We ran r²SCAN on the (001) facet of Mn2Fe5 [P-1, #2] (12.3 Å film) and found that its magnetization M is 3.0 μB per atom.
We ran vdW-DF-cx on the (10-10) facet of MnCuGa [P-62m, #189] (20.1 Å film) and found that its magnetization M is 1.1 μB per atom.
When MnPt3Sb8 [R-3, #148] is calculated with GAM (remark: not the ground state), the magnetization M is 0.2 μB per atom.
We ran v2-sregTM on Co5NiAl6 [Immm, #71] and found that its magnetization M is 0.1 μB per atom.
We ran GGA-PBEsol on the (100) facet of DyCu2Si2 [I4/mmm, #139] (7.8 Å film) and found that its magnetization M is 1.0 μB per atom.
When the (010) surface of Cs4RhO4 [C2/m] (13.2 Å film) is calculated with mBEEF, the magnetization M is 0.3 μB per atom.
When a (110)-oriented film of Ni4Zn (about 12 Å thick ({210} on the underlying cubic axes), with Pt for the outermost Ni) is calculated with r²SCAN, the magnetization M is 0.4 μB per atom.
When the (11-20) surface of MgLa2MnO6 [R-3] (11.0 Å film) is calculated with HISS, the magnetization M is 0.3 μB per atom.
We ran HSE on the (001) surface of RuCo2Ni2 [C2/m] (10.6 Å film) and found that its magnetization M is 1.5 μB per atom.
When MnSi2 [I4/mmm, #139] is calculated with PBEsol+SOC, the magnetization M is 0.3 μB per atom.
We ran GGA-PBEsol on Ti4Ru2Fe4Ir2Zn3Ga [Fmm2, #42] and found that its magnetization M is 0.3 μB per atom.
We ran HSE on Fe8Co2Si [C2/m, #12] and found that its magnetization M is 2.3 μB per atom.
We ran HSEsol on BaLaVO4 [Cmcm, #63] and found that its magnetization M is 0.3 μB per atom.
We ran PBEsol+SOC on Cu3NiO4 [Fmmm, #69] and found that its magnetization M is 0.1 μB per atom.
We ran HSE on a (110) film of Co4Cu (about 12 Å thick ({210} on the underlying cubic axes)) and found that its magnetization M is 1.6 μB per atom.
When the (110) facet of Ba2PoMnO6 [Fm-3m, #225] (11.6 Å film) is calculated with r²SCAN (remark: not the ground state), the magnetization M is 0.3 μB per atom.
We ran r²SCAN on Fe2PtPdNi2 [P4/mmm, #123] and found that its magnetization M is 1.4 μB per atom.
We ran GGA-PBEsol on the (101) surface of Ti4VBi2 [I4/mcm] (11.4 Å film) and found that its magnetization M is 0.1 μB per atom.
We ran GGA-PBEsol on Ca4FeMn2C5 [C2/m, #12] and found that its magnetization M is 0.5 μB per atom.
We ran GGA-PBEsol on Fe3Co5 [P3m1, #156] and found that its magnetization M is 1.1 μB per atom.
We ran mBEEF on the (11-20) facet of LaFe2Si [R3m, #160] (7.8 Å film) and found that its magnetization M is 1.0 μB per atom.
We ran HSE12s on the (110) surface of Fe3Co2Pt4Ni [Pmm2] (8.6 Å film) and found that its magnetization M is 1.7 μB per atom.
We ran r²SCAN on the (100) facet of Ir2CoZn [I-4m2, #119] (7.4 Å film) and found that its magnetization M is 0.5 μB per atom.
We ran TASK on the (101) facet of CoIn2 [I4/mcm, #140] (6.3 Å film) (remark: doubtful: the cells may differ in a second way, such as a distortion that only some of them made, so their differences needn't come from the stated change) and found that its magnetization M is 0.5 μB per atom.